{"formula": "wurtzite GaN", "sg": "P63mc", "case": "(Fe_{Ga}–S_{N}) defect complex, charge 0, spin 2, about Cs symmetry, nucleus: S with 3 Ga at 2.23 to 2.24 Å and 1 Fe at 2.29 Å, part of the defect, 2.29 Å from the atom with the most spin", "xc": "HSE", "remark": "the isotropic part lacks core polarization", "isotropic ³³S hyperfine coupling a [MHz]": 11.7, "axial ³³S hyperfine coupling b (A∥ = a + 2b) [MHz]": 1.04}
{"formula": "BN", "sg": "F-43m", "case": "C on N's site next to S on N's site, charge +1, spin 1/2, about Cs symmetry, nucleus: S with 4 B at 1.79 to 1.81 Å, part of the defect, 2.5 Å from the atom with the most spin", "xc": "DD-PBE0 on HSE06 geometries", "remark": "the isotropic part lacks core polarization", "isotropic ³³S hyperfine coupling a [MHz]": 28.6, "axial ³³S hyperfine coupling b (A∥ = a + 2b) [MHz]": 12.7}